DFT results

Calculations on a freestanding sheet of BiSbSTe2 in R3m, no. 160 (2-layer slab) with PBE+D3(BJ) (remark: doubtful) yield an ionization potential of 4.9 eV.
Calculations on a freestanding sheet of InTe in R3m, no. 160 (2-layer slab) with HSE06@PBE yield an ionization potential of 5.2 eV.
With GGA-PBEsol, we obtain for a (100) film of SiO2 (about 8 Å thick) an ionization potential of 8.5 eV.
Calculations on the (10-10) surface of 2H-ZnSe (film thickness 14.0 Å) with PBEsol+D3(BJ) yield an ionization potential of 5.7 eV. Measurements on ZnSe (F-43m) find an ionisation energy of 6.76 eV.
With GGA-PBE, we obtain for a neutral O vacancy (site 4 of 4) in a sheet of W4S3O5 (36-atom cell) (remark: doubtful) an ionization potential of 5.1 eV.
With GGA-PBEsol, we obtain for the (010) surface of Rb2CaHfSe4 in C2/m (10.1 Å film) an ionization potential of 4.0 eV.
With PBE+D3(BJ), we obtain for a sheet of MoSSe in P63mc (3 layers) (remark: doubtful) an ionization potential of 3.8 eV.
With GGA-PBE, we obtain for the (010) surface of Cd3HgS2Se2 in Cm, no. 8 (film thickness 10.8 Å) an ionization potential of 5.7 eV.